Computed values

Task: estimate the HSE result for interstitial H near the interface of HfO2/SiO2 on Si0.75Ge0.25(001) strained to Si (0.6 Å into the amorphous SiO2 from interface 4, the lower (001) face of Si0.75Ge0.25 against SiO2, bonded to 2 Si at charge +1, bonded to 1 Si at charge -1) (remark: one site in one model; a lower state of another sort isn't counted; its depth differs with its charge; this method missed its lab check).
Answer: defect transition level (+1/0) above E_V of Si0.75Ge0.25 0.08 eV, E_CBM(Si0.75Ge0.25) − ε(+1/0) 0.84 eV, E_t − E_v (+1/0), a-HfO2 3.58 eV, energy from the +1/0 transition level up to the amorphous HfO2 CBM 1.97 eV, E_t − E_v (+1/0), a-SiO2 4.16 eV and energy from the +1/0 transition level up to the amorphous SiO2 CBM 3.31 eV

Task: estimate the HSE result for an O vacancy near the interface of SiO2 on Si0.75Ge0.25(110) strained to Si (5.5 Å into the amorphous SiO2 from interface 2, at a site bonded to 2 Si) (remark: one site in one model; one charge is only metastable; not converged with the cell's size; this method missed its lab check).
Answer: defect transition level (+2/+1) above E_V of Si0.75Ge0.25 -0.54 eV, E_CBM(Si0.75Ge0.25) − ε(+2/+1) 1.43 eV, E_t − E_v (+2/+1), a-SiO2 3.32 eV, energy from the +2/+1 transition level up to the amorphous SiO2 CBM 4.15 eV, defect transition level (+2/0) above E_V of Si0.75Ge0.25 -1.11 eV and E_CBM(Si0.75Ge0.25) − ε(+2/0) 2.01 eV

Task: estimate the TASK result for interstitial H near the interface of pseudomorphic Si0.75Ge0.25 on Si(001) (1.3 Å into the Si from interface 1, bonded to 2 Si at charge +1, bonded to 1 Si at charge -1) (remark: one site in one model; a metastable level in HSE06; the same calculation in HSE06 missed its lab check).
Answer: defect transition level (+1/0) above E_V of Si0.75Ge0.25 0.48 eV and defect transition level (0/-1) above E_V of Si0.75Ge0.25 0.33 eV